Computed values

Calculations on Lu$_{2}$Th$_{3}$C (R-3m) with r²SCAN yield a formation energy of -0.2 eV per atom.
Calculations on LaN$_{2}$ (C2/c) with GGA-PBE yield a volume of 15 Å³ per atom.
Calculations on K2SrSnI6 (P21/c) with r²SCAN yield a formation energy of -1.4 eV per atom.
With GGA-PBE, we obtain for Li$_{2}$MgCl$_{4}$ (Fd-3m) a formation energy of -1.8 eV per atom.